Simulation summary

Crystal, Space group, Theory, Result
rhombohedral barium hexafluoronickelate(IV), R-3m, r²SCAN+U, conduction-band effective mass parallel to the ab plane 2.6 m_0; effective mass of electrons along the crystallographic c axis 14 m_0
monoclinic silver hexathiohypodiphosphate, P2_1/c, r2SCAN, effective electron mass at 11° to the a direction 1.1 m_0; effective mass of electrons at an angle of 11° to the normal of the ab plane 1.8 m_0; effective mass of electrons along the crystallographic b axis 3.2 m_0
orthorhombic ScFrF4, Cmcm, r2SCAN, effective mass of electrons along the crystallographic c axis 1.3 m_0; electron m* (∥ a) 1.3 m_0
hexagonal CsNpO5C, P6_3/mmc, r2SCAN, conduction-band effective mass parallel to the ab plane 34 m_0
ramanite-(Cs) (CsB5O6(OH)4·2H2O), -, r²SCAN+rVV10, effective mass of electrons along the crystallographic b axis 0.54 m_0; electron m* (∥ a) 0.55 m_0; effective mass of electrons along the ab-plane normal 0.63 m_0
GaICl, C2/m, r²SCAN+rVV10, effective mass of electrons along the crystallographic b axis 0.45 m_0; effective mass of electrons along the crystallographic c axis 0.60 m_0
trigonal CrPbAsO6, P312, r²SCAN+U, conduction-band effective mass parallel to the ab plane 5.3 m_0; effective mass of electrons along the crystallographic c axis 4.6 m_0
trigonal Rh3TeBr7, P3m1, r²SCAN+rVV10, conduction-band effective mass parallel to the ab plane 0.78 m_0; effective mass of electrons along the crystallographic c axis 2.5 m_0
rhombohedral ZnPr2GeO6, R-3, r2SCAN, conduction-band effective mass parallel to the ab plane 0.60 m_0; effective mass of electrons along the crystallographic c axis 0.41 m_0
triclinic PdLaF6, P-1, r2SCAN, effective electron mass at 4° to the [110] direction 3.4 m_0; effective electron mass at 12° to the [10−1] direction 8.4 m_0; effective electron mass at 5° to the [1−11] direction 41 m_0
RaMnCl5, Cc, r²SCAN+U+rVV10, effective mass of electrons along the crystallographic b axis 1.4 m_0
SrCa2Se3, Immm, r²SCAN+rVV10, electron m* (∥ a) 0.39 m_0; effective mass of electrons along the crystallographic b axis 0.40 m_0; effective mass of electrons along the crystallographic c axis 0.40 m_0
monoclinic Sn2Fe6Ca3O16, Pm, r²SCAN+U, effective mass of electrons along the crystallographic b axis 0.95 m_0
SrAg2SnSe2S2, C2, r²SCAN+rVV10, effective mass of electrons along the crystallographic c axis 0.19 m_0; effective mass of electrons normal to the (100) plane 0.30 m_0; effective mass of electrons along the crystallographic b axis 0.44 m_0
trigonal PtMnBaO6, P312, r2SCAN, conduction-band effective mass parallel to the ab plane 1.3 m_0
rhombohedral ordered K0.5Li0.5CaCl3, R3, r²SCAN+rVV10, conduction-band effective mass parallel to the ab plane 0.46 m_0; effective mass of electrons along the crystallographic c axis 0.52 m_0